{"compound": "Na2LuBiTe4", "space_group": "Imma", "method": "r2SCAN+rVV10", "computed direct band gap [eV]": 1.88}